DFT results

Formula, Symmetry, System, Functional, Remark, Result
oxygen vacancy in amorphous Ga–Zn–O (Ga:Zn = 5:1), -, -, HISS + transition-state theory with r2SCAN prefactors, a learned potential made the glass; not checked against measurements, "inter-sample standard deviation of the diffusivity activation energy, charge state +2, between 100 and 400 °C 0.33 eV"
one Cr atom on free-standing monolayer 1H-MoS2 with O in place of both S atoms of one column, -, "where it lands, in a periodic sheet of 81 atoms", r2SCAN+rVV10, -, energy of the highest occupied state referenced to the atom-side vacuum level -5.07 eV; E_LUMO − E_vac (atom side) -4.14 eV
gas-phase reaction Cu(acac)(C2H4) → Cu(acac) + C2H4, -, acac: acetylacetonato, a collision-limit estimate on CCSD(T)//PBE0-D3(BJ), not checked against measurements, log10 of an upper bound on the high-pressure rate constant in s⁻¹ at 200 °C 0.5; log10 of an upper bound on the high-pressure rate constant in s⁻¹ at 300 °C 3.6; log10 of an upper bound on the high-pressure rate constant in s⁻¹ at 400 °C 5.7
the gas-phase reaction LiEt → Li + Et, -, -, ωB97M(2)//PBE0-D3(BJ), not checked against measurements, bond dissociation enthalpy (BDE) at 298 K 166.5 kJ/mol
MeCp adsorbed on Pt(111), -, -, RPBE//rev-vdW-DF2, the same calculation in rev-vdW-DF2 missed its lab check, E_form using CH₄ gas and H₂ gas as references 6.71 eV
amorphous In-Ga-Zn-O (In:Ga:Zn = 1:3:2), -, "O atom (neighbours Ga at 1.89 Å (which has 3 O), Ga at 1.91 Å (4 O), In at 2.18 Å (6 O), Zn at 2.45 Å (5 O); 3.21 Å from the defect) at an O vacancy holding one H (charge 0; as H on metal; the missing O was bonded to 3 Ga; nearest metals Ga at 1.9 Å, Ga at 1.9 Å, Ga at 2.0 Å, Ga at 3.3 Å and Ga at 3.3 Å)", r2SCAN, not checked against measurements; a learned potential made the glass; it may ionize in a larger cell; this form is never the stable one in HSE06, A_iso(¹⁷O) -92.0 MHz; smallest-magnitude principal value of the ¹⁷O hyperfine tensor -81.0 MHz; ¹⁷O hyperfine principal value (intermediate in magnitude) -81.0 MHz; principal ¹⁷O hyperfine coupling constant of largest magnitude -114 MHz
SiClF2 adsorbed on Co/Si-terminated CoSi2(110), -, -, optB88-vdW//rev-vdW-DF2, the same calculation in rev-vdW-DF2 missed its lab check, formation energy w.r.t. HF(g) + SiH₄(g) + HCl(g) + H₂(g) -4.36 eV
Pca2₁ Hf₀.₅Zr₀.₅O₂ with Y on 3.12% and Ta on 3.12% of the cation sites, -, "stress-free, one quasi-random Hf15Zr15YTaO64 cell", r2SCAN+rVV10, -, average QTAIM atomic charge of Y 2.25 e; average QTAIM atomic charge of Hf 2.73 e; average QTAIM atomic charge of Zr 2.69 e; average QTAIM atomic charge of Ta 3.04 e; average QTAIM atomic charge of O -1.35 e
SiC, F-43m, "recoiling C atom, bonded to 4 Si, 184-atom cell at 0 K, kicked along [0.75 0.4 1], 54° from pointing at a bonded neighbour, on a line that passes 1.0 Å from the C atom 2.9 Å ahead, one trajectory after a recoil of 27.1 eV", HSE06 on r2SCAN geometries, not checked against measurements, maximum potential energy along the trajectory relative to the perfect crystal 23.38 eV
H-Si(110) surface with each top Si atom singly terminated, -, "etch step (*Si)(*SiH)2SiH + HF(g) + NH3(g) → (*Si)(*SiH)2SiF + H2(g) + NH3(g) (HF replacing H, with NH3 as the proton's relay), 1.25 nm² cell", HSE06-D3(BJ)//r2SCAN+rVV10, "its k-points omit Γ, so the gap may be too wide", "E_LUMO − E_vac of the slab (after the step, any gaseous product desorbed) -3.18 eV"
bare Ge(100) in the p(2×2) buckled-dimer reconstruction, -, "C atom (bonded to O and 2 C, and to Ge of the surface) of intact adsorbed acetylacetone (enol), coverage 0.78 per nm²", PBEsol ΔSCF on r2SCAN+rVV10 geometries, -, "C 1s binding energy (referenced to the vacuum level of the adsorbate-free surface, calibrated to one measured line) 290.38 eV"
N2 adsorbed on Si-terminated NiSi2(111), -, -, RPBE//rev-vdW-DF2, the same calculation in rev-vdW-DF2 missed its lab check, adsorption energy E_ads (negative = bound) 0.04 eV; E_form using NH₃ gas and H₂ gas as references 1.65 eV